Calculated properties

A neutral Pt vacancy in Ba2PtPdGa6 [R-3m] (40-atom cell, from the pure elements) was studied in r2SCAN+SOC (remark: doubtful: it includes the strain energy of another functional's geometry), where its E_f equals 2.67 eV.